Calculated properties

compound, space group, case, functional, remark, result
ruthenium aluminide, "Pm-3m, #221", "Ca diffusion via vacancies, occupying the Ru lattice site, associated with a missing Ru atom", DFT-r2SCAN, -, QTAIM charge of Ca in the ground-state configuration 1.15 e; Ca magnetic moment in the lowest-energy configuration 0 μ_B; relaxation volume in the lowest-energy state 12.7 Å^3; d_min(Ca-Al) in the lowest-energy configuration 2.77 Å; d_min(Ca-Ru) in the lowest-energy configuration 2.92 Å
nickel monosilicide, "Pnma, #62", Ca substitutional on Ni, DFT-r2SCAN, -, net Bader charge of calcium 1.20 e; local magnetic moment on Ca 0 μ_B; relaxation volume ΔV_rel 19.9 Å^3; shortest calcium-nickel distance 2.61 Å; shortest calcium-silicon distance 2.65 Å
interstitial Ca in amorphous TiO₂, -, "charge: +2, configurational average over supercells", DFT-r2SCAN, a learned potential made the glass, "Bader charge of calcium (Ca) at the beginning of the diffusion hop 1.63 e; total spin magnetic moment at the initial NEB endpoint 0.0 μ_B; shortest interatomic distance to Ca in the initial state of migration 2.22 Å; deformation energy of the glass, initial site of the hop 1.49 eV"
alpha-alumina, "R-3c, #167", "Al vacancy neighboring a Ca substitutional on Al, charge -2, atom: Ca with 7 O at 2.12 to 2.89 Å, part of the defect", DFT-r2SCAN, -, ground-state partial charge on calcium from Bader analysis 1.54 e
wurtzite gallium nitride, -, "interstitial Be neighboring a Ca substitutional on Ga, charge +1, atom: Ca with 4 N at 2.22 to 2.29 Å, part of the defect", DFT-r2SCAN, -, ground-state partial charge on calcium from Bader analysis 1.44 e
W, Im-3m, "Ca migration by the vacancy mechanism, on W's site, paired with a vacancy of W", DFT-r2SCAN, -, QTAIM charge of Ca in the ground-state configuration 1.12 e; Ca magnetic moment in the lowest-energy configuration 0 μ_B; relaxation volume in the lowest-energy state 0.8 Å^3; d_min(Ca-W) in the lowest-energy configuration 2.76 Å